Computed values

Within r2SCAN, a single Ar atom inserted into amorphous Ti35Si22N43 (in one cell, at the most stable site, with nearby atoms Ti 2.83, N 2.90, N 2.91, N 3.03, Ti 3.15, N 3.21, Si 3.25, Ti 3.46 Å away) (remark: a learned potential made the glass) is found to have a ν_min of the three Ar modes (host fixed) of 57 cm^-1, a partial-Hessian vibrational frequency (only the Ar atom displaced, middle of three modes) of 139 cm^-1 and a highest of the three Ar vibrational frequencies with host atoms fixed of 180 cm^-1.
An O atom (bonded to 2 Ga and 1 Zn at 1.83 to 2.05 Å) (the lower in coupling of 2 such) in amorphous Ga-Zn oxide (Ga:Zn = 1:1) (defect-free, quenched sample 5) was studied in LAK on r2SCAN geometries (remark: such values missed their lab check; a learned potential made the glass), where its ¹⁷O quadrupolar coupling constant C_Q equals 5.44 MHz.